We ran r2SCAN+rVV10 on a two-dimensional (2D) nanosheet of titanium oxybromide (TiOBr) (Pmmn, orthorhombic) (1 layer) (remark: doubtful) and found that its cleavage energy is 0.24 J/m2.
We ran r2SCAN+D3(BJ) on a sheet of TiSSe (P3m1) (2 layers) and found that its cleavage energy is 0.44 J/m2.
When a two-dimensional (2D) nanosheet of hafnium diselenide (HfSe2) (P63/mmc, hexagonal) (1 layer) is calculated with PBE+D3(BJ), the cleavage energy is 0.41 J/m2.
When a two-dimensional (2D) nanosheet of antimony sulfide (Sb2S3) (C2/m, monoclinic) (2 layers) is calculated with PBE+D3(BJ), the cleavage energy is 0.31 J/m2.
We ran r2SCAN+rVV10 on a two-dimensional (2D) nanosheet of boron nitride (BN) (P-6m2, hexagonal) (3 layers) and found that its cleavage energy is 0.41 J/m2.
We ran PBE+D3(BJ) on a two-dimensional (2D) nanosheet of ordered As2S1.5Se1.5 (Cm, monoclinic) (2 layers) and found that its cleavage energy is 0.50 J/m2.
When a two-dimensional (2D) nanosheet of CdI2-type hafnium disulfide (2 layers) is calculated with rev-vdW-DF2, the cleavage energy is 0.32 J/m2.
We ran PBE+D3(BJ) on a two-dimensional (2D) nanosheet of 3R-MoSSe (R3m, rhombohedral) (1 layer) and found that its cleavage energy is 0.57 J/m2.